Relaxed structures from a DFT study of these cases:
- Pd in place of one Nb atom in the top plane of the Nb(110) surface
- Pd in place of one Nb atom 2.2 Å below the Nb(110) surface
- Pd in place of one Nb atom 4.6 Å below the Nb(110) surface

They can include metastable forms, forms that only their symmetry keeps from distorting, and reference structures, such as a clean host or a free molecule. Many lattices were held, and may come from another functional. Learned potentials proposed many of the starting structures, and made any amorphous part.

A slab (47 Nb and 1 Pd atoms), relaxed in rev-vdW-DF2 with the first 16 atoms held:
48
Lattice="8.0564 0 0 -2.6855 7.5957 0 0 0 25.1" pbc="T T F"
Nb 4.028 0 5.5
Nb 6.714 0.949 5.5
Nb 1.343 1.899 5.5
Nb 4.028 2.848 5.5
Nb -1.343 3.798 5.5
Nb 1.343 4.747 5.5
Nb 4.028 5.697 5.5
Nb -1.343 6.646 5.5
Nb 0 0 7.826
Nb 2.686 0.949 7.826
Nb 5.371 1.899 7.826
Nb 0 2.848 7.826
Nb 2.686 3.798 7.826
Nb 5.371 4.747 7.826
Nb 0 5.697 7.826
Nb 2.686 6.646 7.826
Nb 4.032 2.845 10.148
Nb 1.34 4.748 10.148
Nb 6.716 0.947 10.155
Nb 1.341 1.893 10.154
Nb -1.342 3.796 10.153
Nb 4.032 5.7 10.154
Nb -1.344 6.646 10.155
Nb 1.344 7.594 10.153
Nb 2.689 3.793 12.446
Nb 2.679 0.936 12.482
Nb 5.366 1.9 12.454
Nb -0.001 2.832 12.482
Nb 5.379 4.754 12.482
Nb 0.011 5.686 12.454
Nb 2.698 6.649 12.481
Nb -2.683 7.591 12.523
Nb 6.703 0.954 14.82
Nb 1.369 1.918 14.821
Nb 4.043 2.835 14.801
Nb -1.335 3.79 14.795
Nb 1.342 4.745 14.801
Nb 4.016 5.662 14.821
Nb -1.317 6.625 14.819
Nb 1.35 7.588 14.795
Nb 2.747 0.978 17.019
Nb 5.405 1.87 17.042
Nb 0.031 2.9 17.019
Nb 5.361 4.676 17.019
Nb -0.014 5.703 17.043
Nb 2.644 6.595 17.019
Pd -2.676 7.587 16.959
Nb 2.696 3.787 17.084

A slab (47 Nb and 1 Pd atoms), relaxed in rev-vdW-DF2 with the first 16 atoms held:
48
Lattice="8.0564 0 0 -2.6855 7.5957 0 0 0 25.1" pbc="T T F"
Nb 4.028 0 5.5
Nb 6.714 0.949 5.5
Nb 1.343 1.899 5.5
Nb 4.028 2.848 5.5
Nb -1.343 3.798 5.5
Nb 1.343 4.747 5.5
Nb 4.028 5.697 5.5
Nb -1.343 6.646 5.5
Nb 0 0 7.826
Nb 2.686 0.949 7.826
Nb 5.371 1.899 7.826
Nb 0 2.848 7.826
Nb 2.686 3.798 7.826
Nb 5.371 4.747 7.826
Nb 0 5.697 7.826
Nb 2.686 6.646 7.826
Nb 4.016 0.009 10.142
Nb 1.343 1.899 10.137
Nb -1.33 3.789 10.142
Nb 6.712 0.941 10.164
Nb 4.03 2.856 10.164
Nb 1.35 4.752 10.164
Nb 4.028 5.697 10.157
Nb -1.349 6.641 10.164
Nb 5.386 4.736 12.438
Nb 2.672 6.655 12.438
Nb 2.679 0.954 12.478
Nb 5.371 1.898 12.47
Nb 0.008 2.843 12.479
Nb 2.697 3.813 12.483
Nb 0 5.696 12.47
Nb 5.36 7.579 12.482
Nb 6.701 0.946 14.795
Nb 1.343 1.897 14.807
Nb 4.042 2.849 14.796
Nb 6.686 3.817 14.788
Nb 1.341 4.759 14.796
Pd 4.029 5.695 14.762
Nb -1.34 6.631 14.795
Nb 1.372 7.574 14.789
Nb 2.694 0.943 16.991
Nb 5.372 1.898 17.028
Nb -0.006 2.852 16.991
Nb 2.714 3.834 17.027
Nb 0.001 5.694 17.028
Nb 5.343 7.553 17.027
Nb 5.361 4.754 17.059
Nb 2.699 6.637 17.059

A slab (47 Nb and 1 Pd atoms), relaxed in rev-vdW-DF2 with the first 16 atoms held:
48
Lattice="8.0564 0 0 -2.6855 7.5957 0 0 0 25.1" pbc="T T F"
Nb 4.028 0 5.5
Nb 6.714 0.949 5.5
Nb 1.343 1.899 5.5
Nb 4.028 2.848 5.5
Nb -1.343 3.798 5.5
Nb 1.343 4.747 5.5
Nb 4.028 5.697 5.5
Nb -1.343 6.646 5.5
Nb 0 0 7.826
Nb 2.686 0.949 7.826
Nb 5.371 1.899 7.826
Nb 0 2.848 7.826
Nb 2.686 3.798 7.826
Nb 5.371 4.747 7.826
Nb 0 5.697 7.826
Nb 2.686 6.646 7.826
Nb 6.709 0.953 10.133
Nb 1.343 1.899 10.149
Nb 4.033 2.844 10.133
Nb 4.028 5.696 10.149
Nb 4.032 0.005 10.153
Nb 6.71 3.792 10.153
Nb 1.348 4.743 10.165
Nb -1.348 6.65 10.165
Nb 8.029 0.018 12.453
Nb 2.672 0.951 12.453
Pd 5.371 1.898 12.461
Nb 0.013 2.845 12.453
Nb 2.713 3.777 12.454
Nb 5.364 4.758 12.453
Nb 0 5.696 12.459
Nb 2.693 6.633 12.453
Nb 4.034 0.007 14.762
Nb 6.72 0.944 14.797
Nb 1.343 1.897 14.768
Nb 4.023 2.851 14.797
Nb 6.708 3.788 14.762
Nb 1.341 4.747 14.762
Nb 4.029 5.695 14.769
Nb -1.34 6.643 14.762
Nb 2.69 0.942 16.999
Nb 5.371 1.897 17.002
Nb -0.004 2.851 16.999
Nb 2.651 3.82 17.02
Nb 5.378 4.742 16.999
Nb 2.68 6.647 16.999
Nb -2.651 7.569 17.02
Nb 0.001 5.695 17.054
